DFT results

interstitial H near the Al2O3/In-terminated InP(001) interface, 1.7 Å into the InP from interface 2, the lower cation-terminated (001) face of InP against Al2O3, bonded to 1 P at charge +1, bonded to 1 P at charge -1 / DFT (r2SCAN) (remark: one site in one model; one charge is only metastable; the same calculation in HSE06 missed its lab check) / thermodynamic charge transition level ε(+1/0) referenced to the InP valence band maximum: 1.20 eV